DFT results

ordered Mg0.4Cd0.6Se0.2Te0.8 in I4mm, No. 107; SevenNet-0 (machine-learned potential); volume: 27.1 Å³ per atom
V6AlSn in R-3; r2SCAN meta-GGA; theoretical band gap: 0.00 eV
cubic KCdF3 in Pm-3m, on the lattice of RbCdF3; GW (G0W0 from r2SCAN); theoretical band gap: 6.41 eV
AgAlSTe in I212121; PET-OMat-S (machine-learned potential); shear modulus (Hill average): 15.59 GPa; Young's modulus (Hill average): 41.81 GPa; Poisson's ratio (Hill average): 0.341; longitudinal speed of sound in a polycrystal: 3.723 km/s; transverse speed of sound in a polycrystal: 1.830 km/s; elastic Debye temperature: 205.8 K
Fe3GaCd2 in P4/mmm, No. 123, in the unit cell of Fe3GaAl2; GGA-PBEsol; largest spin moment on one atom: 1.908 μB; orbital moment of the most magnetic element: 0.052 μB
Ir2CoZn in C2/m, No. 12, spin-parallel state; r2SCAN meta-GGA (remark: doubtful); volume: 13.4 Å³ per atom
Rh in Cmcm, No. 63; r2SCAN-L (remark: doubtful: it includes the strain energy of another functional's geometry); energy relative to the fcc structure: 97.92 meV/atom
Sr8Ir4CoPd3 in R3m, No. 160; r2SCAN meta-GGA; density of states within about 0.4 eV of the Fermi level: 0.600 states/eV per atom; spin polarisation near the Fermi level: -9.91 %; largest spin moment on one atom: 1.840 μB
Ti2TaMoS8 in Pmm2; r2SCAN+rVV10; reflectance at 589 nm: 30.19 %; refractive index at 589 nm: 3.280; refractive index at 193 nm: 1.560; extinction coefficient at 193 nm: 2.007
Ti5TaFe6 in Immm; SevenNet-l3i5 (machine-learned potential); bulk modulus: 198 GPa
yuanjiangite (AuSn); HSEsol; theoretical band gap: 0.00 eV [measured: band gap = 0 eV (B8_1, a metal, no gap)]
Mg7S5SeTe in R3m, No. 160; MACE-MPA-0 (machine-learned potential); lowest optical phonon at the zone centre (negative if imaginary): 47.47 cm⁻¹
VZnCd2Sn3 in C2/m, No. 12; r2SCAN meta-GGA (remark: not the ground state); net magnetic moment: 0.37 μB per atom
ScInS2 in P63/mmc, -0.5% biaxial strain in the (10-10) plane; DFT-LDA; hole mass (harmonic mean over directions): 0.279 m_e
CoIrF6 in R-3; GGA-PBEsol; lattice constant a: 4.991 Å; lattice constant c: 13.59 Å; density: 6.206 g/cm³; mean distance to the nearest neighbour: 1.957 Å
CaCo3SiGe3O12 in R-3; PBE0; theoretical band gap: 4.61 eV
Cu4ScInAl2S4Se4 in C2, No. 5, -1% (100) biaxial strain; r2SCAN meta-GGA; longest distance from Al to its first shell of neighbours: 2.394 Å; strain normal to the (100) plane: 0.978 %
Ag2VPO6 in C2/m, No. 12; DFT-LDA; theoretical smallest direct gap: 1.893 eV
Ru5Rh3 in Im-3m, on the lattice of Ru5Co3; HISS; density of states within about 0.2 eV of the Fermi level: 0.479 states/eV per atom; spin polarisation near the Fermi level: -45.42 %; largest spin moment on one atom: 2.561 μB
SrHfSn2O6 in F-43m; PBE0; theoretical smallest direct gap: 4.828 eV
Y3SiN in Cmcm, No. 63, -1% (001) biaxial strain; r2SCAN meta-GGA; theoretical band gap: 0.00 eV
Fe2PtPdNi4 in Pmm2, No. 25; LAK; net magnetic moment: 1.31 μB per atom
HfTi2Ta2N5 in R-3m, No. 166; r2SCAN meta-GGA; formation energy: -1.55 eV per atom
Eu2SnSeTe2 in Immm, No. 71; GGA-PBEsol; net magnetic moment: 2.32 μB per atom
SnTaSTe3 in P3m1, No. 156; HSE06+D3(BJ); theoretical band gap: 0.00 eV
Cd2InSbO6 in R3, No. 146, +2.25% [0001] uniaxial strain, lateral dimensions fixed; sX-LDA; theoretical smallest direct gap: 2.075 eV
MgIn2S4 in R-3m, No. 166; PET-OMat-S+D3(BJ) (machine-learned potential); lowest optical phonon at the zone centre (negative if imaginary): 30.49 cm⁻¹
Co6SiSb in P4/mmm; MACE-MPA-0 (machine-learned potential); formation energy: -0.08 eV per atom
Pd3Si4 in R-3m, No. 166; r2SCAN meta-GGA; volume: 15.8 Å³ per atom
W2TiSiC4 in P3m1, No. 156; r2SCAN meta-GGA; elastic constant C33: 356.3 GPa; elastic constant C44: 55.89 GPa; Poisson's ratio (Hill average): 0.359; longitudinal speed of sound in a polycrystal: 6.093 km/s; transverse speed of sound in a polycrystal: 2.854 km/s; elastic Debye temperature: 415.2 K
MgTi3Ir2NiIn2 in Amm2, No. 38; GGA-PBEsol; volume: 16.0 Å³ per atom
Li3SbO4 in I4/mmm, No. 139; GGA-PBEsol; hole mass (harmonic mean over directions): 1.222 m_e; shear modulus (Hill average): 84.09 GPa; Young's modulus (Hill average): 193.6 GPa; elastic constant C11: 281.5 GPa; elastic constant C12: 71.72 GPa